Computed values

| Compound | Space group | Case | Theory | Remark | Result |
|---|---|---|---|---|---|
| CH₃OH(a) → CH₂OH(a) + H(a) on RuAl(110)-Al/Ru | - | - | harmonic transition-state theory on RPBE//rev-vdW-DF2 | - | log10 k_f(200 °C) in s⁻¹ 4.4; log10 k_f(300 °C) in s⁻¹ 5.8; log10 k_f(400 °C) in s⁻¹ 6.7; log10 of the reverse reaction rate per site in s⁻¹ at unit coverages and 300 °C 6.3; common logarithm of the reaction probability per molecule striking the surface from the gas at 300 °C -9.4 |
| Br/CoSi₂(111) (Si-Co-Si trilayer termination) at 3.6 Br nm⁻², from the clean surface | - | reaction Br(g) → Br(surface), in-plane supercell area: 1.10 nm2 | r²SCAN+rVV10 | not checked against measurements | average reaction energy from zero to this coverage -3.07 eV |
| alpha-quartz SiO₂ | - | Zr substituting for Si next to a native O interstitial, total magnetization (μB): 1 for q = +1, 0 for q = 0 | r2SCAN meta-GGA | it has rearranged away from the named sites | generalised configuration coordinate offset ΔQ between the +1 and 0 charge states 12.45 amu^½ Å; maximum atomic displacement between charge states +1 and 0 1.14 Å |
| hydroxylated m-HfO₂(001) with 7.6 bridging OH/nm² | - | band of the antisymmetric Hf-O stretch of O bonded to three Hf (mixed with the skeletal bend at Hf bonded to three Cl and three O; the lower in wavenumber of 2 such; one mode per cell) at the reacting site before the step O-H* + O-HfCl3* → (O)2HfCl2* + HCl (earlier: HfCl4 binds at O-H and loses Cl as HCl; one surface proton had also moved), slab model with a cell area of 1.1 nm² | r²SCAN+rVV10 | - | mean length of the bonds involved in the stretch 2.090 Å; bond-projected interatomic force constant in Cartesian coordinates 5.2 eV/Å² |
| monoclinic ZrO₂ | P2₁/c | Al substituting for Zr next to Cl substituting for O, charge -1, spin 1/2, on the O site with 3 Zr at a mean 2.09 Å, about C1 symmetry, nucleus: Zr with 7 O at 2.07 to 2.27 Å, 3.19 Å from the atom with the most spin | DD-PBE0 on HSE06 geometries | - | Voronoi spin population of the atom 0.175 electrons |
| clean (110) surface of tungsten | - | band of the W-C stretch of CH bonded to two C and W (mixed with the skeletal bend at CH bonded to two C and three W; bend of CH bonded to two C and W; the higher in wavenumber of 2 such; one mode per cell) at the reacting site after the step RuCp2 → Ru(C5H5)* + C5H5*, slab model with a cell area of 1.1 nm² | DFT (PBEsol) | such values missed their lab check in r2SCAN+rVV10; the product may have lower forms | harmonic frequency 623 cm⁻¹ |
| 4H-SiC(112̄0) with H on all other sites | - | reaction N2(g) → N2* (addition to dangling bonds; one N atom bonds to each site) at two top atoms that face each other across a trough (bare Si and bare C), 1.07 nm² simulation cell | RPBE//r²SCAN+rVV10 | not checked against measurements | energy change on going from the separated reactants to the product 0.08 eV |
| the gas-phase protolysis Ta((CH3)3CN)(N(CH3)2)3 + (CH3)3CNH2 → Ta((CH3)3CNH)((CH3)3CN)(N(CH3)2)2 + HN(CH3)2 | - | - | ωB97M-V//ωB97X-D3(BJ) | - | κ_Eck at 100 °C for the highest-lying TS 2.8; κ_Eck at 200 °C for the highest-lying TS 2; κ_Eck at 300 °C for the highest-lying TS 1.7; κ_Eck at 400 °C for the highest-lying TS 1.5 |
| cubic Y2O3 | Ia-3 | Al on Y's site next to a vacancy of O, charge -2, on the Y site with 6 O at 2.25 to 2.33 Å, atom: Y with 5 O at 2.24 to 2.44 Å, 2.2 Å from the defect | HSE06 ΔSCF on r²SCAN geometries | such values missed their lab check, which had only other elements | Y 3d BE shift referenced to the same crystallographic site in the pristine host -1.48 eV; ΔE_B(Y 3d) relative to the perfect-crystal Y site average -1.50 eV |
| (OH + H)/Ge(100)-(2×1) (one pair per dimer, all OH on one side of the row) | - | F atom (bonded to Ge of the surface) of reacted NF3 (split into F2N (on Ge) and F (on Ge)), surface coverage 0.78 nm⁻² | PBEsol ΔSCF on r²SCAN+rVV10 geometries | not checked against measurements; other products may be lower | F 1s XPS chemical shift referenced to the F atom bonded to N in the free NF₃ molecule -5.75 eV |
| Ge vacancy with added 3 H near the interface of pseudomorphic Si0.5Ge0.5 on Si(001) | - | at a depth of 3.5 Å in the Si₀.₅Ge₀.₅ from interface 1 | HSE06 hybrid DFT | one site in one model | net spin polarization N↑ − N↓ in charge state -1 0.00 Bohr magnetons |
| B-precovered Mo(110) (23.2 B per nm²) with adsorbed MoO₂Br₂ | - | periodic surface cell of 1.12 square nanometres | r²SCAN+rVV10//rev-vdW-DF2 | the same calculation in rev-vdW-DF2 missed its lab check on clean surfaces; a ligand has nearly left the adsorbed molecule | binding energy to the surface (negative if bound) -2.10 eV |